At the DFT-LDA level, the rutile phase of TiO2 ((110) film at -0.5% biaxial strain, space group Cmmm, the ideal rutile cell's axes a ≤ b) (remark: the same calculation in r2SCAN+rVV10 missed its lab check; r2SCAN+rVV10 missed a lab check of how strain shifts anatase's soft mode; undoped rutile TiO2 comes out much too soft) shows a polar soft-mode frequency ω_SM along a of 117 cm^-1, a frequency of the soft mode polarized along b of 117 cm^-1, a soft-mode frequency (E ∥ c) of 99 cm^-1, a ratio of the soft-mode dielectric strength to the ionic permittivity along a of 0.65, a soft-mode fraction of the ionic dielectric constant along b of 0.65 and a proportion of the ionic dielectric response along c arising from the soft phonon of 0.19. At the r²SCAN+rVV10 level, the RP-type layered perovskite Ca4Sn3O10 (P21/c symmetry, relaxed to zero stress, a ≤ b along the ideal RP parent axes) (remark: this method missed its lab check; the Ruddlesden-Popper cell can't hold tilts that may lower it) shows a polar soft-mode frequency ω_SM along a of 307 cm^-1, a frequency of the soft mode polarized along b of 307 cm^-1, a soft-mode frequency (E ∥ c) of 199 cm^-1, a ratio of the soft-mode dielectric strength to the ionic permittivity along a of 0.14, a soft-mode fraction of the ionic dielectric constant along b of 0.14 and a proportion of the ionic dielectric response along c arising from the soft phonon of 0.22. At the DFT (PBEsol) level, Ruddlesden-Popper Sr3Ti2O7 ((001) film at +0.5% biaxial strain, space group I4/mmm, the ideal Ruddlesden-Popper cell's axes a ≤ b) (remark: the same calculation in r2SCAN+rVV10 missed its lab check; r2SCAN+rVV10 missed a lab check of how strain shifts anatase's soft mode) shows a polar soft-mode frequency ω_SM along a of 61 cm^-1, a frequency of the soft mode polarized along b of 61 cm^-1, a soft-mode frequency (E ∥ c) of 191 cm^-1, a ratio of the soft-mode dielectric strength to the ionic permittivity along a of 0.49, a soft-mode fraction of the ionic dielectric constant along b of 0.49 and a proportion of the ionic dielectric response along c arising from the soft phonon of 0.32. At the DFT (PBEsol) level, an anatase TiO2 supercell of 16 formula units with 1 Ga and 1 P substituting for Ti (most favorable arrangement found, P1 symmetry, no external stress, a ≤ b in the ideal anatase frame) (remark: the same calculation in r2SCAN+rVV10 missed its lab check; the cell is polar, so this may be a frozen ferroelectric's response) shows a polar soft-mode frequency ω_SM along a of 247 cm^-1, a frequency of the soft mode polarized along b of 147 cm^-1, a soft-mode frequency (E ∥ c) of 299 cm^-1, a ratio of the soft-mode dielectric strength to the ionic permittivity along a of 0.17, a soft-mode fraction of the ionic dielectric constant along b of 0.11 and a proportion of the ionic dielectric response along c arising from the soft phonon of 0.10. According to r²SCAN+rVV10, rock-salt MgO with 2 Be for Mg in 16 formula units (one quasi-random cell, (001) film at -1% biaxial strain, space group P1, pseudocubic axes a ≤ b) (remark: this method missed its lab check; r2SCAN+rVV10 missed a lab check of how strain shifts anatase's soft mode) has a polar soft-mode frequency ω_SM along a of 474 cm^-1, a frequency of the soft mode polarized along b of 419 cm^-1, a soft-mode frequency (E ∥ c) of 409 cm^-1, a ratio of the soft-mode dielectric strength to the ionic permittivity along a of 0.12, a soft-mode fraction of the ionic dielectric constant along b of 0.10 and a proportion of the ionic dielectric response along c arising from the soft phonon of 0.08. At the DFT-LDA level, Ruddlesden-Popper Ca2TiO4 ((001) film at -2% biaxial strain, space group Pbca, the ideal Ruddlesden-Popper cell's axes a ≤ b) (remark: the same calculation in r2SCAN+rVV10 missed its lab check; r2SCAN+rVV10 missed a lab check of how strain shifts anatase's soft mode) shows a polar soft-mode frequency ω_SM along a of 113 cm^-1, a frequency of the soft mode polarized along b of 113 cm^-1, a soft-mode frequency (E ∥ c) of 318 cm^-1, a ratio of the soft-mode dielectric strength to the ionic permittivity along a of 0.29, a soft-mode fraction of the ionic dielectric constant along b of 0.29 and a proportion of the ionic dielectric response along c arising from the soft phonon of 0.13. At the r²SCAN+rVV10 level, perovskite-type BaSnO3 (epitaxial (001) film, +1% in-plane biaxial strain, P4/mmm symmetry, axes a_pc ≤ b_pc) (remark: this method missed its lab check; r2SCAN+rVV10 missed a lab check of how strain shifts anatase's soft mode) shows a polar soft-mode frequency ω_SM along a of 130 cm^-1, a frequency of the soft mode polarized along b of 130 cm^-1, a soft-mode frequency (E ∥ c) of 131 cm^-1, a ratio of the soft-mode dielectric strength to the ionic permittivity along a of 0.36, a soft-mode fraction of the ionic dielectric constant along b of 0.36 and a proportion of the ionic dielectric response along c arising from the soft phonon of 0.37. According to r²SCAN+rVV10, the 4-formula-unit SrTiO3 perovskite supercell with 1 Zr substituted for Ti ((111) film clamped to the lattice of SrRuO3, space group P1, pseudocubic axes a ≤ b ≤ c) (remark: this method missed its lab check; for one orientation of the dopants; the cell is polar, so this may be a frozen ferroelectric's response; r2SCAN+rVV10 missed a lab check of how strain shifts anatase's soft mode; omits the quantum motion that keeps real SrTiO3 non-polar) has a polar soft-mode frequency ω_SM along a of 43 cm^-1, a frequency of the soft mode polarized along b of 74 cm^-1, a soft-mode frequency (E ∥ c) of 164 cm^-1, a ratio of the soft-mode dielectric strength to the ionic permittivity along a of 0.23, a soft-mode fraction of the ionic dielectric constant along b of 0.75 and a proportion of the ionic dielectric response along c arising from the soft phonon of 0.18.